{"compound": "a-InGaZnO4 (low density, 4.75 g/cc)", "system": "In atom (neighbours O at 2.03, 2.07, 2.12, 2.19 and 2.27 Å; nearest metal Zn at 2.98 Å; 4.43 Å from the defect) at interstitial H (charge 0; as H on metal; nearest metals Zn at 1.6 Å, Ga at 3.5 Å, Ga at 4.1 Å, Ga at 4.2 Å and In at 4.4 Å)", "method": "LAK on r2SCAN geometries", "remark": "a learned potential made the glass; the isotropic part lacks core polarization; this form is never the stable one in HSE06", "A_iso(¹¹⁵In) [MHz]": -76.9, "¹¹⁵In A-tensor principal value (smallest by absolute value) [MHz]": -73.6, "middle eigenvalue of the In-115 hyperfine matrix (ordered by magnitude) [MHz]": -78.0, "largest-magnitude eigenvalue of the In-115 hyperfine matrix [MHz]": -78.9}